{"compound": "a-In–Ga–Zn–O with cation ratio In:Ga:Zn = 1:1:4", "system": "In atom (neighbours O at 2.03, 2.15, 2.19 and 2.25 Å; H at 1.78 Å; nearest metal Zn at 3.00 Å; 1.78 Å from the defect) at an O vacancy holding two H (charge 0; as two H on metals; the missing O was bonded to 1 In, 1 Ga and 2 Zn; nearest metals Ga at 1.8 Å, Zn at 2.1 Å, In at 2.4 Å, Zn at 2.6 Å and Ga at 3.3 Å)", "method": "LAK on r²SCAN geometries", "remark": "such values missed their lab check, which had only other elements; a learned potential made the glass", "QCC C_Q for In-115 [MHz]": -411, "asymmetry parameter η of the electric field gradient tensor": 0.80}
{"compound": "Ga-Zn-O in the amorphous phase (Ga:Zn at. ratio 1:1)", "system": "Zn atom (bonded to 3 O; to 4 O without the defect; 3.84 Å from the defect) at an O vacancy holding two H (charge 0; as two H on metals; the missing O was bonded to 2 Ga and 1 Zn; nearest metals Ga at 1.7 Å, Ga at 2.9 Å, Ga at 3.1 Å, Zn at 3.6 Å and Ga at 3.7 Å)", "method": "DFT-r2SCAN", "remark": "not checked against measurements; a learned potential made the glass; includes a lasting rearrangement of the glass; with the core hole its sign may differ", "ΔE_B(Zn 1s, initial state) with respect to the pristine-film Zn average [eV]": 0.38, "initial-state chemical shift of the Zn 1s XPS binding energy from the same atom's defect-free value [eV]": 0.89}
{"compound": "HfZrO4", "space_group": "Pc", "system": "Y_Zr-H_i complex, polar orthorhombic phase, Hf and Zr in alternate (001) planes, charge -2, atom: Y with 7 O at 2.22 to 2.44 Å and 1 H at 2.39 Å, part of the defect", "method": "HSE06 ΔSCF on r²SCAN geometries", "remark": "such values missed their lab check, which had only other elements", "Y 3d core-level shift with respect to Y_Hf in the -1 charge state [eV]": 0.14}
{"compound": "SiH3SiHSiH3 adsorbate on Si-terminated TaSi2(10-12) bearing 9.2 Cl atoms nm⁻²", "system": "periodic surface cell of 1.53 square nanometres", "method": "rev-vdW-DF2", "remark": "the surface itself rearranges; the layer rearranges into a higher form than its reference, and a lower one may exist; the layer has a lower arrangement that the search missed; may include a further rebuilding of the surface; the layer is metastable", "shortest Si_ads–Si_surf distance [Å]": 2.38, "longest intra-adsorbate Si-H bond length [Å]": 1.50, "silicon–silicon bond length in the adsorbate [Å]": 2.35}
{"compound": "a shorted capacitor of polar (Pca21) HfO2 (001) between Ti-ended TiN(111) electrodes", "system": "8 cation planes thick, rock-salt TiN strained to fit the film, abrupt single-domain model, polarization counted from cubic fluorite, with 1/2 O added for each outermost cation at its top interface, polarized toward the top interface", "method": "spin-polarized r²SCAN+rVV10 on geometries relaxed without spin", "remark": "the same calculation in HSE06 missed its lab check", "n-type Schottky barrier with polarisation pointing away from the interface [eV]": 1.05, "n-type Schottky barrier with polarisation pointing towards the interface [eV]": 0.87, "φ_Bp at the interface where P points from the electrode into the film [eV]": 3.91, "Φ_p (P pointing toward the interface) [eV]": 4.09}
{"compound": "BN", "system": "recoiling B atom, hexagonal BN structure, bonded to 3 N, 192-atom cell at 0 K, at r2SCAN+rVV10's lattice, kicked about 3° off [0001], 88° from pointing at a bonded neighbour, on a line that passes 0.2 Å from the N atom 3.2 Å ahead, one trajectory after a recoil of 39.1 eV", "method": "DFT-r2SCAN", "remark": "not checked against measurements", "highest potential energy of any trajectory frame, referenced to the ideal crystal [eV]": 29.41}
{"compound": "V_O with 2 N substituting for 2 adjacent O, near the amorphous HfO2/amorphous In2O3 interface", "system": "z = 6.5 Å into amorphous In2O3, with z = 0 at interface 1", "method": "DFT-r2SCAN", "remark": "one site in one model; shallow levels aren't counted; involves a charge at which two N have bonded as N2 or its anion; the defect moves or rebonds away from this site; includes a wider rearrangement of the stack", "most stable charge state over the full E_F range of the a-In2O3 bandgap [e]": 6}
{"compound": "GaF3(01-12) with a single extra GaF3 formula unit", "system": "ligand transfer F* + Hacac → acac* + HF, which hands acac to the added Ga atom (originally bonded to 6 F), in-plane supercell area: 2.01 nm2", "method": "HSE06-D3(BJ)//r²SCAN+rVV10", "remark": "r2SCAN+rVV10 missed its lab check on barriers; a bond has opened before the start, over an unknown barrier; a higher saddle may lie on the way; the barrier may be largely the molecule's release from another site", "reaction barrier with respect to the adsorbed reactant [eV]": 1.38, "TS energy relative to separated reactants [eV]": -0.60, "reverse reaction barrier with the products still adsorbed [eV]": 0.27}